compound & case & theory & remark & Fermi level, counted upwards from the conduction band minimum, at which the ion takes two electrons and parts into a neutral O vacancy and a distant ion (charge +1) [eV] \\
\hline
Cl on O's site in amorphous InGaZnO4 & at an O site originally bonded to Ga at 1.86 Å, Zn at 1.97 Å, In at 2.21 Å & HSE06 (relaxed in HSE06) & a learned potential made the glass; not checked against measurements; one site in one model; includes a lasting rearrangement of the glass & 0.40 \\